First-principles data

| Formula | Space group | Case | measured | Method | Remark | Result |
|---|---|---|---|---|---|---|
| Al3B2P5O20 | C2 | - | - | DFT-HSE06 | - | calculated direct gap Eg^dir 8.11 eV |
| LiSbS2 | Pna21 | - | - | DFT-r2SCAN | - | volume 21.9 Å3/atom |
| BaCuFeS3 | C2/m | - | - | DFT-r2SCAN | - | largest local moment 3.27 Bohr magnetons; spontaneous magnetization 0.00 T; energy advantage of parallel spin alignment over the best alternative arrangement -242 meV per magnetic atom |
| EuBeSiO4 | P63 | - | - | r²SCAN+U, with Eu²⁺ and U = 5 eV | - | bottom of the unoccupied 4f states (r2SCAN+U) 12.4 eV; position of the highest occupied 4f level (r2SCAN+U) 2.0 eV |
| Zr2Mn2InGa | Cmcm | - | - | DFT-r2SCAN | - | volume 18.3 Å3/atom |
| HfTiMo | Imma | - | - | DFT-PBE | - | net magnetization 0.00 Bohr magnetons per atom |
| BaPbP2S6 | P21 | - | - | r²SCAN+rVV10 | - | ΔHf -0.97 eV atom⁻¹ |
| Ba3(BO3)P | R3m | - | - | DFT-HSE06 | - | calculated direct gap Eg^dir 2.52 eV |
| Ca2PbIrO6 | Pc | - | - | DFT-r2SCAN | - | ΔHf -1.94 eV atom⁻¹ |
| NH4MnF3 | P-43m | - | NH4MnF3 (cubic perovskite, Pm-3m): density = 2.829 g/cm³ (298 K, X-ray diffraction) | r²SCAN+rVV10 | - | density ρ 2.91 g/cm³; cohesive energy 3.86 eV atom⁻¹ |
| LiTl2FeCl6 | Fm-3m | - | - | r²SCAN+U+rVV10 | - | ΔHf -1.33 eV atom⁻¹ |
| LuTh2Te7 | P21/m | nonmagnetic calculation | - | r²SCAN+rVV10 | - | ΔHf -1.25 eV atom⁻¹ |
| Li2Ba2Ir2O9 | C2 | - | - | DFT-r2SCAN | - | calculated direct gap Eg^dir 0.78 eV |
| SrGaOsO5 | C2/c | - | - | DFT-r2SCAN | - | net magnetization 0.00 Bohr magnetons per atom |
| IrPS | P213 | - | - | DFT-PBE | - | bulk modulus B 191 GPa |
| CsHoF4 | C2/m | - | - | r²SCAN+rVV10 | - | rigidity modulus 14 GPa; E 38 GPa |
| Lu2ReO5 | C2/m | - | - | DFT-r2SCAN | - | bulk modulus B 182 GPa |
| Sc3C2Cl | P-3m1 | - | - | r²SCAN+rVV10 | - | net magnetization 0.00 Bohr magnetons per atom |
| BaPtSn | P63/mmc | - | - | DFT-r2SCAN | - | volume 30.3 Å3/atom |
| Li2EuIn2Ge2 | R-3m | - | - | r²SCAN+rVV10 | the magnetic order is undecided | largest local moment 6.87 Bohr magnetons; spontaneous magnetization 0.00 T; absolute spin polarisation at the Fermi level 0.0 %; energy advantage of parallel spin alignment over the best alternative arrangement -4 meV per magnetic atom |
| LiSnTeI | P4/nmm | - | - | DFT-HSE06 | - | calculated bandgap energy 0.59 eV |
| CuAuI2 | P3121 | - | - | DFT-r2SCAN | - | net magnetization 0.00 Bohr magnetons per atom |
| EuICl | P4/nmm | - | - | r²SCAN+U, with Eu²⁺ and U = 5 eV | - | bottom of the unoccupied 4f states (r2SCAN+U) 11.0 eV; position of the highest occupied 4f level (r2SCAN+U) 0.5 eV |
| Rb3VO(CO3)(O2)2 | Cm | - | - | r²SCAN+rVV10 | - | ΔHf -1.84 eV atom⁻¹ |
| Li3ZrN2 | P-3m1 | - | - | DFT-r2SCAN | - | density ρ 4.36 g/cm³; energy above the lowest-energy combination of other phases 288 meV atom⁻¹; cohesive energy 4.14 eV atom⁻¹; DOS(EF) 0.18 per eV per atom |
| Fe(OH)2F | C2 | - | - | DFT-r2SCAN | - | largest altermagnetic band splitting 0.52 eV; average AM spin splitting 0.067 eV; stabilization energy of the best altermagnetic state over the best non-altermagnetic state 59.1 meV per magnetic atom |
| KTaS3 | Pnma | - | - | DFT-r2SCAN | - | ΔHf -1.31 eV atom⁻¹ |
| AgMnF5 | C2/c | - | - | r²SCAN+U | - | volume 14.2 Å3/atom |
| Mn2O(SeO3)2 | Cm | - | - | r²SCAN+U+rVV10 | - | volume 13.2 Å3/atom |
| CsCdAuTe2 | Cmme | - | - | DFT-HSE06 | - | calculated direct gap Eg^dir 2.73 eV |
| Sr2FeInO5 | Ima2 | - | - | r²SCAN+U | - | calculated direct gap Eg^dir 2.40 eV |
| PBrCl8 | Cm | element: Cl | - | r²SCAN+D4 | - | principal component of the electric field gradient at the chlorine nucleus 57.72 10²¹ V/m²; field-gradient asymmetry (Vxx − Vyy)/Vzz at the Cl nucleus 0.01; magnitude of the quadrupole coupling constant (QCC) of ³⁵Cl 114.03 MHz; ν_NQR(³⁵Cl) 57.02 MHz |